Simulation summary

Compound  Space group  Case  Method  Remark  Result
Bi1 Sb1 Te3  P2/m  -  HSE06 hybrid DFT  -  calculated lowest direct bandgap 0.63 eV; bandgap calculated with spin–orbit coupling (SOC) 0.14 eV
Ag5 Ca1 In1  I-4m2  (110) slab  RPA, on RPBE's structures  relaxed again to a volume 8% larger than its try's  CO adsorption energy (RPA) -0.26 eV
As1 S1 Sc2  P6$_3$/mmc  (10-10) slab  r2SCAN meta-GGA  -  workfunction 3.89 eV
Ga3AlN4  Pm  neutral N vacancy  r2SCAN meta-GGA  -  M$_{tot}$(with vacancy) − M$_{tot}$(pristine) 1 μ_B
Bi2 Cd1 Sn1  I-42d  (110) slab  r2SCAN meta-GGA  -  workfunction 4.29 eV
B1 Ta1 W1  Fmmm  (111) slab  r2SCAN meta-GGA  -  γ$_{surf}$ 3.48 J/m²
Al1 Cu1 Sc1  Amm2  -  r2SCAN meta-GGA  -  compression modulus 106 GPa
Cr2 Ge3 Ti3  P6$_3$/mcm  -  r²SCAN+rVV10  -  net magnetic moment μ 0.00 μB/atom